Within transition-state theory on rev-vdW-DF2//r²SCAN+rVV10, bis(ethylcyclopentadienyl)ruthenium adsorbed on a full inhibitor layer of bis(dimethylamino)dimethylsilane (bound by SiMe2(NMe2)2 → SiC4H12N* + C2H6N*; 1.3 per nm²) on bare W(110) slab (1.48 nm² supercell, gas pressure 10 Pa) (remark: not checked against measurements; with estimated vibrations) is found to have a common logarithm of the fraction of sites occupied by the intact molecule at equilibrium at 250 °C, disregarding reactions of -9.1.
Bis(cyclopentadienyl)ruthenium adsorbed on a full inhibitor layer of butanal (bound by butanal → C4H7O* + ½ H2; 5.6 per nm²) on bare TiN(100) (1.78 nm² cell, gas at 10 Pa) was studied in transition-state theory on r²SCAN+rVV10 (remark: not checked against measurements; with estimated vibrations), where its common logarithm of the fraction of sites occupied by the intact molecule at equilibrium at 250 °C, disregarding reactions equals -7.2.
Trimethoxy(phenyl)silane adsorbed on a-Si3N4 slab terminated by NH2 (4.3 nm⁻²) and NH (4.3 nm⁻²) (1.16 nm² supercell, gas pressure 10 Pa) was studied in transition-state theory on HSE06-D3(BJ)//r²SCAN+rVV10 (remark: not checked against measurements; one patch of a glass that a learned potential made; the reference surface relaxed to a lower form; the slab has a lower form), where its common logarithm of the fraction of sites occupied by the intact molecule at equilibrium at 250 °C, disregarding reactions equals -4.7.
RuO4 adsorbed on bare Ru(0001) slab (1.01 nm² supercell, gas pressure 10 Pa) was studied in transition-state theory on r²SCAN+rVV10 (remark: a lower, reacted state exists), where its common logarithm of the fraction of sites occupied by the intact molecule at equilibrium at 250 °C, disregarding reactions equals 0.0.
Within transition-state theory on r²SCAN+rVV10, tricarbonyl(trimethylenemethane)ruthenium adsorbed on a full inhibitor layer of (dimethylamino)trimethylsilane (bound by SiMe3(NMe2) + H* → SiC3H9* + C2H7N; 2.7 per nm²) on amorphous Al2O3 with 7.2 OH/nm² (1.11 nm² supercell, gas pressure 10 Pa) (remark: not checked against measurements; one patch of a glass that a learned potential made; the slab has a lower form; with estimated vibrations) is found to have a common logarithm of the fraction of sites occupied by the intact molecule at equilibrium at 250 °C, disregarding reactions of -8.1.
TaCl5 adsorbed on a full inhibitor layer of (dimethylamino)trimethylsilane (bound by SiMe3(NMe2) → SiC5H14N* + ½ H2; 2.0 per nm²), less one molecule per cell, on bare Mo(110) slab (1.54 nm² supercell, gas pressure 10 Pa) was studied in transition-state theory on rev-vdW-DF2//r²SCAN+rVV10 (remark: not checked against measurements; with estimated vibrations), where its common logarithm of the fraction of sites occupied by the intact molecule at equilibrium at 400 °C, disregarding reactions equals 0.0.
Trimethoxy(propyl)silane adsorbed on methylated amorphous SiO2 with 2.8 × 10¹⁴ Si-CH3/cm² and 1.4 × 10¹⁴ OH/cm² (SiOCH model) (1.45 nm² supercell, gas pressure 10 Pa) was studied in transition-state theory on HSE06-D3(BJ)//r²SCAN+rVV10 (remark: not checked against measurements; one patch of a glass that a learned potential made; the slab may have a lower form), where its common logarithm of the fraction of sites occupied by the intact molecule at equilibrium at 250 °C, disregarding reactions equals -5.7.
Within transition-state theory on r²SCAN+rVV10, (cyclopentadienyl)tris(dimethylamido)hafnium adsorbed on a full inhibitor layer of ethanol (bound by EtOH → C2H5O* + ½ H2; 4.7 per nm²), less one molecule per cell, on bare Cu(111) slab (1.48 nm² supercell, gas pressure 10 Pa) (remark: not checked against measurements; the inhibitors move aside, over an unknown barrier; with estimated vibrations) is found to have a common logarithm of the fraction of sites occupied by the intact molecule at equilibrium at 250 °C, disregarding reactions of -7.6.
Within transition-state theory on rev-vdW-DF2//r²SCAN+rVV10, H2O adsorbed on a full inhibitor layer of butanethiol (bound by BuSH + OH* → C4H9S* + H2O; 3.3 per nm²) on amorphous HfO2 with 6.7 OH per nm² (1.19 nm² cell, gas at 10 Pa) (remark: r2SCAN+rVV10 missed its lab check on layers' densities and losses; one patch of a glass that a learned potential made) is found to have a common logarithm of the fraction of sites occupied by the intact molecule at equilibrium at 250 °C, disregarding reactions of -7.3.
H2 adsorbed on N-MoOCl3* on AlN(0001) (surface Al terminated by 75% NH2 and 25% NH3), formed by reaction of MoOCl4 with N-H* and elimination of HCl (1.00 nm² supercell, gas pressure 10 Pa) was studied in transition-state theory on ωB97M-V//r²SCAN+rVV10 (remark: not checked against measurements; the polar slab has an unscreened field; the precursor's own reaction is doubtful; the reference surface relaxed to a lower form), where its common logarithm of the fraction of sites occupied by the intact molecule at equilibrium at 250 °C, disregarding reactions equals -7.0.
Within transition-state theory on ωB97M-V//r²SCAN+rVV10, tetrakis(dimethylamido)hafnium adsorbed on a full inhibitor layer of bis(dimethylamino)dimethylsilane (bound by SiMe2(NMe2)2 + 2 H* → SiC4H13N* + C2H7N; 2.0 per nm²) on OH-terminated a-WO3 (4.1 OH/nm²) as a model for tungsten native oxide (1.46 nm² supercell, gas pressure 10 Pa) (remark: not checked against measurements; one patch of a glass that a learned potential made; other bonds change too; with estimated vibrations) is found to have a common logarithm of the fraction of sites occupied by the intact molecule at equilibrium at 250 °C, disregarding reactions of -7.9.